r2SCAN+rVV10 run on lone Pt atom adsorbed on Mo(110) with both in-plane lattice constants expanded by 1.5% finished: shortest adatom–Mo bond length at the global-minimum site = 2.52 Å, adsorption height at the most stable site, measured from the clean surface's topmost atom = 1.85 Å, Bader charge in the most favourable adsorption site = -0.83 e, absolute value of the Hirshfeld-projected spin moment on the adatom, most stable site = 0.00 μB